Calculated properties

| Crystal | Symmetry | Functional | Result | measured |
|---|---|---|---|---|
| potassium chromium fluoride (K2CrF6) | I4/mmm, #139 | r2SCAN+rVV10 | density 3.12 g/cm³; energy above competing phases 21 meV/atom; cohesive energy 4.26 eV/atom | - |
| Lu2 O6 Te1 | P212121, #19 | r2SCAN | density 8.06 g/cm³; energy above competing phases 9 meV/atom; cohesive energy 5.85 eV/atom | - |
| sodium zirconium sulfide (Na2ZrS3) | C2/m, #12 | r2SCAN+D3 | density 3.15 g/cm³ | - |
| SrHgBi | P63mc | r2SCAN | density 8.26 g/cm³; cohesive energy 2.15 eV/atom; states at Fermi level 0.34 per eV per atom | - |
| Al2 Ni1 O6 Si1 | R3, #146 | r2SCAN+U | density 4.60 g/cm³; energy above competing phases 85 meV/atom | - |
| Pd-Sn compound Pd3Sn2 | Pnma, #62 | PBE | density 9.83 g/cm³; energy above competing phases 12 meV/atom; cohesive energy 4.01 eV/atom; states at Fermi level 0.51 per eV per atom | Pd3Sn2 (stannopalladinite): density 10.2 g/cm³ |
| B2 K3 O12 Ta3 | P-62m, #189 | r2SCAN+rVV10 | density 5.58 g/cm³; energy above competing phases -2 meV/atom; cohesive energy 6.63 eV/atom | density 5.61 g/cm³ (single crystal, measured density) |
| NaSnSb | P3m1 | r2SCAN | density 4.54 g/cm³; energy above competing phases 15 meV/atom; cohesive energy 2.58 eV/atom | - |